formula	symmetry	system	functional	change in relaxation volume upon pair formation [Å3]	greatest distance moved by a host atom [Å]	Bader charge on B [e]	closest B-Cu contact [Å]	Bader charge on N [e]	closest N-Cu contact [Å]
copper	Fm-3m, #225	B-N interstitial pair, supercell of 108 sites, d(B–N) = 1.37 Å, 3 host neighbors in common, CN(B–Cu) = 6, CN(N–Cu) = 4	r²SCAN	3.1	0.42	0.67	2.00	-1.66	1.82